Computed values

We ran r²SCAN + T-matrix and Boltzmann transport on a Cl dopant on a C site (ClC) in 3C-SiC (1 × 10²⁰ cm⁻³ defects in the +2 charge state, 1 unpaired electron each, excluding scattering by free carriers) (remark: this method missed its lab check on dopants that give free carriers; the defect's scattering is probably a little low; leaves out scattering by the defect's spin or reorientation) and found that its average phonon-defect relaxation rate 1/τ at 2 THz, force-constant change only is 0.17 ns⁻¹, its average phonon-defect relaxation rate 1/τ at 3 THz, force-constant change only is 1.2 ns⁻¹, its average phonon-defect relaxation rate 1/τ at 4 THz, force-constant change only is 5.9 ns⁻¹, its average phonon-defect relaxation rate 1/τ at 6 THz, force-constant change only is 220 ns⁻¹, its average phonon-defect relaxation rate 1/τ at 8 THz, force-constant change only is 110 ns⁻¹ and its average phonon-defect relaxation rate 1/τ at 12 THz, force-constant change only is 100 ns⁻¹.
When an O atom (bonded to 1 Ga and 2 Zn; 3.36 Å from the defect) at an O vacancy (charge 0; the missing O was bonded to 4 Zn; nearest metals Zn at 1.5 Å, Zn at 1.8 Å, Zn at 1.9 Å, Zn at 2.5 Å and Zn at 3.3 Å) in amorphous gallium zinc oxide with an atomic Ga:Zn ratio of 1:5 is calculated with DFT (r2SCAN) (remark: such values missed their lab check; a learned potential made the glass), the electric quadrupole coupling constant C_Q of the O-17 nucleus is 5.93 MHz and the asymmetry ηQ of the quadrupole coupling tensor is 0.28.
When the reaction O-H* + Mn(iPr-amd)2 → O-Mn(iPr-amd)* + HiPr-amd (first ligand exchange; iPr-amd = N,N'-diisopropylacetamidinato) on hydroxylated (101) surface of α-cristobalite SiO2, 4.9 OH nm⁻², all single silanols (in-plane supercell area 1.63 nm²) is calculated with r²SCAN+rVV10, the ZPE correction to the activation barrier, relative to the adsorbed state is -0.09 eV, the zero-point energy correction to the transition-state energy relative to the separated reactants is -0.10 eV and the ΔZPE_ads before reaction is -0.01 eV.
When an O atom (bonded to 1 In and 2 Ga; 2.81 Å from the defect) at an O vacancy holding two H (charge +2; as one H on metal and a hydroxyl; the missing O was bonded to 2 In and 2 Zn; nearest metals In at 2.1 Å, In at 2.1 Å, Zn at 2.2 Å, Zn at 2.5 Å and Ga at 3.4 Å) in a-InGaZnO4 (cooling rate 3 K/ps) is calculated with DFT (r2SCAN) (remark: not checked against measurements; a learned potential made the glass; without the cell's charged background, about 0.2 eV higher per unit of positive charge; with the core hole its sign may differ), the initial-state O 1s core-level shift (CLS) from the mean O binding energy in the defect-free film is 0.68 eV and the initial-state chemical shift of the O 1s XPS binding energy from the same atom's defect-free value is 0.22 eV.
When the Hf–N complex (HfZr–NO) in baddeleyite (ZrO2) (charge +2, spin 1/2, on the O site with 3 Zr at a mean 2.09 Å, about C1 symmetry, nucleus: O with 1 Hf at 2.06 Å and 2 Zr at 2.08 to 2.13 Å, 2.71 Å from the atom with the most spin) is calculated with hybrid DFT (HSE06), the p-projected spin magnetization within the atom's PAW sphere is 0.021 electrons.
We ran HSE06 on r²SCAN geometries on an O atom (bonded to 2 In and 2 Zn; 3.02 Å from the defect) at interstitial H (charge -1; as H on metal; nearest metals Zn at 1.7 Å, In at 1.9 Å, Zn at 2.2 Å, Zn at 3.3 Å and Zn at 3.3 Å) in amorphous In-Ga-Zn oxide (In:Ga:Zn = 5:1:6) (remark: such values missed their lab check; a learned potential made the glass; usually not the lowest form at this charge) and found that its electric quadrupole coupling constant C_Q of the O-17 nucleus is -1.85 MHz.
We ran r²SCAN on HSE06 geometries on the Hf–Zr complex (HfAl–ZrAl) in AlN (charge -1, spin 1/2, about Cs symmetry, nucleus: Al with 4 N at 1.80 to 1.92 Å, 3.22 Å from the atom with the most spin, mean of 2 alike) (remark: the isotropic part lacks core polarization) and found that its isotropic hyperfine parameter a for ²⁷Al is 26.2 MHz and its axial part b of the aluminum-27 hyperfine interaction (A∥ = A_iso + 2b) is 1.51 MHz.
We ran r²SCAN+rVV10 on the reaction GaCl3(g) → GaCl2* + Cl* (dissociative adsorption; GaCl2 goes to the As atom and Cl to the Al atom) at two bonded surface atoms (bare Al and bare As) on bare AlAs(110) (A_cell = 1.36 nm²) (remark: the saddle may be that of another motion) and found that its change in the supercell dipole moment along the outward surface normal from the pre-reaction surface to the TS is -0.13 e Å.
We ran optB88-vdW//rev-vdW-DF2 on the elementary step (CH3)2NNH2* + * → CH3N(CH2)NH2* + H* on Co(0001) (remark: not checked against measurements) and found that its ΔrE for separately adsorbed species is -0.04 eV.
When a ferroelectric Pca2_1 HfO2(001) film sandwiched between Ti-terminated TiN(111) electrodes under short-circuit conditions (8 cation planes thick, rock-salt TiN strained to fit the film, abrupt single-domain model, polarization counted from cubic fluorite, with 1 O removed for each outermost cation at its top interface, polarized toward the top interface, planes counted from the interface that the polarization points away from) is calculated with r²SCAN+rVV10 (remark: not checked against measurements), the N(EF) in cation plane 7 is 0.13 per eV per cation and the N(EF) in cation plane 8 is 0.62 per eV per cation.
When Pt(CH3)3Cp adsorbed on Si-terminated PtSi(011) (axes b < a < c) precovered with 2.5 H per nm² (1.58 nm² cell) is calculated with rev-vdW-DF2, the net QTAIM charge on the adsorbate is 0.08 e, the work-function difference between the surface with and without the adsorbate is -1.02 eV and the highest harmonic wavenumber of the adsorbate is 3150 cm-1.
When a vanadium dopant on a Si site in beta-Si3N4 (space group P6_3/m, hexagonal) (charge 0, spin 1/2, about Cs symmetry, nucleus: Si with 4 N at 1.72 to 1.73 Å, 3.08 Å from the atom with the most spin) is calculated with r²SCAN on HSE06 geometries (remark: the isotropic part lacks core polarization), the ²⁹Si isotropic hf coupling (Axx + Ayy + Azz)/3 is -17.6 MHz and the anisotropic HF interaction constant b for ²⁹Si (defined by A∥ = a + 2b) is -1.40 MHz.